DFT results

- ThCoAl [Pnma, orthorhombic], spin-unpolarized: r2SCAN ρ_calc 9.31 g cm⁻³, atomisation energy per atom 5.11 eV/atom, density of states at the Fermi level 0.472 per eV per atom
- La2ScGa3 [P63/mmc]: r2SCAN ρ_calc 6.26 g cm⁻³, atomisation energy per atom 4.05 eV/atom, density of states at the Fermi level 0.397 per eV per atom
- VOs₂ [P-6, hexagonal]: r2SCAN ρ_calc 17.22 g cm⁻³, atomisation energy per atom 7.06 eV/atom, density of states at the Fermi level 0.74 per eV per atom
- LuRhH₃ [P4/nmm, tetragonal]: r2SCAN ρ_calc 9.87 g cm⁻³, atomisation energy per atom 3.91 eV/atom, density of states at the Fermi level 0.216 per eV per atom
- NaMgSb [R-3m]: optB86b-vdW ρ_calc 3.30 g cm⁻³
- TcO₂ [P2₁/c, monoclinic]: r²SCAN+rVV10 ρ_calc 6.74 g cm⁻³, atomisation energy per atom 5.83 eV/atom [experimental value: density 6.9 g/cm³]
- GdRh₂H₃ [R-3m, rhombohedral]: r2SCAN ρ_calc 9.41 g cm⁻³, atomisation energy per atom 4.09 eV/atom, density of states at the Fermi level 0.39 per eV per atom
- Ac₂ZnTiO₆ [Fm-3m, cubic]: r2SCAN ρ_calc 8.66 g cm⁻³, energy relative to competing phases -11 meV atom⁻¹, atomisation energy per atom 6.28 eV/atom
- Sr₂SnO₄ [P4₂/ncm, tetragonal]: r2SCAN ρ_calc 5.71 g cm⁻³, energy relative to competing phases -11 meV atom⁻¹, atomisation energy per atom 5.24 eV/atom
- TlAg4CuSe3 [C2/m]: r2SCAN ρ_calc 8.08 g cm⁻³, energy relative to competing phases 23 meV atom⁻¹, atomisation energy per atom 2.97 eV/atom
- BiReO4(TeO3) [P21]: r2SCAN ρ_calc 6.28 g cm⁻³, energy relative to competing phases -14 meV atom⁻¹, atomisation energy per atom 4.66 eV/atom
- zinc-blende CoN: r2SCAN ρ_calc 6.31 g cm⁻³, atomisation energy per atom 4.65 eV/atom, density of states at the Fermi level 0.471 per eV per atom
- TbNiSi₂ [Cmcm, orthorhombic]: PBE ρ_calc 6.91 g cm⁻³, energy relative to competing phases -26 meV atom⁻¹, density of states at the Fermi level 0.39 per eV per atom
- Mn₄PdAg [P4/mmm, tetragonal]: r2SCAN ρ_calc 7.89 g cm⁻³, atomisation energy per atom 3.50 eV/atom, density of states at the Fermi level 0.579 per eV per atom
- Co₄As₃S₅ [R3, rhombohedral]: r2SCAN ρ_calc 6.03 g cm⁻³, energy relative to competing phases 40 meV atom⁻¹, atomisation energy per atom 3.96 eV/atom, density of states at the Fermi level 0.28 per eV per atom
- AgCeNSe [P4/nmm, tetragonal]: r2SCAN ρ_calc 7.47 g cm⁻³, energy relative to competing phases 35 meV atom⁻¹, atomisation energy per atom 4.79 eV/atom